Calculated properties

At the r2SCANh level, plumbous fluoride (PbF2) [P4/nmm, No. 129] shows a magnetization M of 0.0 Bohr magnetons per atom.
According to r2SCAN, K2Li4Te3 [I4/mmm, No. 139] has a calculated band gap of 3.2 eV.
According to the RPA on formation and cohesion (on PBEsol's orbitals), YPt4Al [Cmmm, No. 65] has an ACFDT-RPA formation energy of -1.01 eV/atom.
At the r2SCAN level, MnCoB [Pmma] shows a magnetization M of 1.3 Bohr magnetons per atom.
According to r2SCAN+D4, (PBrCl3)(I3) [P21/m] has a cell volume per atom of 38 Å³ per atom.
At the r2SCAN level, ThSiSe [I4/mmm, No. 139] shows a cell volume per atom of 24 Å³ per atom.
At the PBE level, K2NaMoF6 [I4/m, No. 87] shows a largest site-resolved magnetic moment of 1.69 μ_B, a saturation magnetisation μ_0M_s of 0.22 T and an energy change from FM to the most stable non-FM ordering of 0.0 meV per magnetic atom.
According to r2SCAN+rVV10, Hg3Mn2Se5 [I-4m2] has a magnetization M of 0.0 Bohr magnetons per atom.
At the r2SCAN+U level, Ac2MnPdO6 [Fm-3m, No. 225] shows a calculated density of 9.14 g/cm3.
According to r2SCAN, Na3Ag2Cu(CN)6 [C2/m] has a calculated smallest valence-to-conduction band separation at the same k-point of 2.82 eV.
According to an optimally tuned hybrid with spin-orbit coupling, arsenic anhydride (As2O5) [P212121, No. 19] has a calculated band gap of 4.8 eV.
At the r2SCAN level, KGdPd6 [P4/mmm, No. 123] shows a largest site-resolved magnetic moment of 7.00 μ_B, a saturation magnetisation μ_0M_s of 0.00 T, an abs(P(EF)) of 0.0 % and an energy change from FM to the most stable non-FM ordering of 0.0 meV per magnetic atom.
According to PBEsol, cobalt digermanide (CoGe2) [Cmce, No. 64] has a cell volume per atom of 14 Å³ per atom.
At the r2SCAN+rVV10 level, MgIn2Se4 [I-42m] shows an E_compound − E_competing phases of 13 meV per atom.
According to HSE06, SrRe2N4 [Cmm2, No. 35] has a calculated smallest valence-to-conduction band separation at the same k-point of 1.41 eV.
At the r2SCAN level, Cs3Fe4S6 [C2/m, No. 12] shows a cell volume per atom of 26 Å³ per atom.
According to G0W0@r2SCAN, yttrium oxide bromide (YOBr) [R-3m, No. 166] has a calculated difference between the direct and fundamental G0W0 band gaps without excitonic effects of 0.24 eV.
According to HSE06, titanium(IV) oxide (TiO2) [P6222, No. 180] has a calculated smallest valence-to-conduction band separation at the same k-point of 5.19 eV, a calculated density of 2.26 g/cm3 and an E_compound − E_competing phases of 74 meV per atom. Experiment gives TiO2 (anatase, I41/amd) a smallest direct gap of 3.5 eV. Experiment gives TiO2 (rutile, P42/mnm) a density of 4.23 g/cm³ (from specific gravity).
At the r2SCAN+U level, Ag3Mo2F20 [P4/m] shows a largest site-resolved magnetic moment of 0.48 μ_B, a saturation magnetisation μ_0M_s of 0.00 T and an energy change from FM to the most stable non-FM ordering of -13.8 meV per magnetic atom.
According to a learned potential, on a structure that the potential relaxed and DFT didn't, Cs2Co2O5 [P21, No. 4] has a MLIP-relaxed volume (no DFT relaxation) of 19.97 Å³ per atom, an energy of formation ΔEf from a machine-learned interatomic potential at the geometry optimized with that potential rather than DFT of -1.231 eV/atom and a machine-learned force field energy above the hull of competing phases (MLFF-optimised geometry, not optimised by DFT) of 158 meV per atom.
At the r2SCAN level, RbCuHf2Te5 [P21/m, No. 11] shows a cell volume per atom of 34 Å³ per atom.
At the r2SCAN+rVV10 level, LaAsTe [Pnma, No. 62] shows a calculated density of 6.58 g/cm3, an E_compound − E_competing phases of 39 meV per atom, an E_coh of 4.75 eV/atom and a total DOS at the Fermi energy of 0.16 per eV per atom.
At the r2SCAN+U level, MgFe3O2(PO4)2 [C2] shows a magnetization M of 0.0 Bohr magnetons per atom.
According to HSE06, KCoF4 [Pmm2, No. 25] has a magnetization M of 0.1 Bohr magnetons per atom.
According to r2SCAN+D4, SbBr4Cl [Pmmn, No. 59] has a magnetization M of 0.0 Bohr magnetons per atom.
According to r2SCAN+rVV10, CuGaSnSe4 [I-4, No. 82] has a bulk modulus of 43 GPa.
According to HSE06+D3, ZrSe4 [Cmmm, No. 65] has a magnetization M of 0.0 Bohr magnetons per atom.
According to r2SCAN+U+rVV10, CrO(OH) [Pnma] has a calculated density of 4.37 g/cm3 and an E_compound − E_competing phases of 5 meV per atom. In the lab, it shows a density of 4.47 g/cm³ (bracewellite, single crystal).
According to r2SCAN+U, FeZrF6 [P-1, No. 2] has a calculated density of 3.48 g/cm3 and an E_compound − E_competing phases of 20 meV per atom.
At the r2SCANh level, ZnGaBS4 [I-4, No. 82] shows a cell volume per atom of 19 Å³ per atom.
At the r2SCAN level, GdRh2Si2 [I4/mmm, No. 139] shows a bulk modulus of 162 GPa.
At the r2SCANh level, Tl2P2S6 [Immm, No. 71] shows an enthalpy of formation of -0.4 eV/atom.